Calculations on InSb0.5P0.5/Ga0.375Al0.625Sb, coherently strained to (110)-oriented GaSb with HSE06 + SOC yield a barrier height for electrons going from InSb0.5P0.5 to Ga0.375Al0.625Sb of 0.840 eV, a barrier height for holes going from InSb0.5P0.5 to Ga0.375Al0.625Sb of -0.099 eV, a computed E_g(InSb0.5P0.5) of 0.521 eV and a computed E_g(Ga0.375Al0.625Sb) of 1.261 eV. Calculations on Ge0.375Si0.625/Ge, coherently strained to (001)-oriented Si0.5Ge0.5 with HSE06 + SOC yield a barrier height for electrons going from Ge0.375Si0.625 to Ge of 0.363 eV, a barrier height for holes going from Ge0.375Si0.625 to Ge of -0.602 eV, a computed E_g(Ge0.375Si0.625) of 0.920 eV and a computed E_g(Ge) of 0.681 eV.